Simulation summary

## gaseous Sb(vinyl)3, name: trivinylantimony
binary-encounter-Bethe (BEB) theory on Hartree-Fock orbitals with an ωB97M-V threshold results
remark: this method missed its lab check
peak total electron-impact ionisation cross-section: 19.1 Å²

## alpha-Al2O3 (R-3c, #167), La(Al)-La(Al) associate, charge -1, spin 1/2, about C1 symmetry, nucleus: O with 4 Al at 1.87 to 2.04 Å, 3.04 Å from the atom with the most spin
r2SCAN on HSE06 geometries results
oxygen-17 quadrupole coupling constant (QCC): 1.87 MHz
integrated spin magnetization in the atom's Voronoi volume: 0.014 electrons

## Ti2N (P42/mnm, #136), Fe(Ti)
optB86b-vdW on r2SCAN geometries results
magnetic moment on the Fe atom: 1.62 Bohr magnetons

## a 4-atom Ni cluster on bare RuO2(110), lowest form found, unreacted with the surface
RPBE results
remark: the same calculation in r2SCAN+rVV10 missed its lab check; rests on an intact structure that is metastable against reacting with the surface; the slab's magnetism may be an artefact
energy cost of splitting off one atom as an isolated adatom: 1.03 eV
ΔE of fission into supported clusters of size 2 and 2: 1.46 eV

## TiSi2 (Fddd, #70), Bi(Ti)
r²SCAN results
remark: not checked against measurements
solution energy of Bi relative to bulk Bi and bulk Ti: 6.34 eV

## reaction Mo(PF3)6* → Mo(PF3)5* + PF3* on Si-terminated tetragonal MoSi2(112) precovered with 1.8 PF3 per nm², surface cell area 1.65 nm²
rev-vdW-DF2 results
remark: counts from the reactant's rearranged layer
Mo-P bond length in the transition state (breaking bond): 3.52 Å
transition-state imaginary-mode wavenumber with immobile slab atoms, sign dropped: 44 cm⁻¹
net Bader charge on the adsorbate in the activated complex: -0.33 e
ZPE(TS) − ZPE(reactant state): -0.05 eV

## Hf(NMe2)4 adsorbed on fluorinated rutile SnO2(110), with 4.7 terminal F and 4.7 bridging F per nm², coverage 0.78 per nm², reacted: its Hf on 2 F, rearranged, and in the adsorbate 1 N-N bond formed
r2SCAN+rVV10 results
remark: not checked against measurements; electrons probably enter the slab's conduction band, so it's sensitive to the cell and method; depends on the slab's thickness; other products may be lower
adsorption energy with surface reaction, referenced to the gas-phase molecule (exothermic negative): -3.29 eV

## Rh atom dissolved interstitially in amorphous GeS2, in the +1 charge state, mean over the most stable site of each cell
r²SCAN results
remark: this method missed its lab check; a learned potential made the glass; the guest binds to a flaw of the glass in some cells
shortest interatomic distance from Rh: 2.34 Å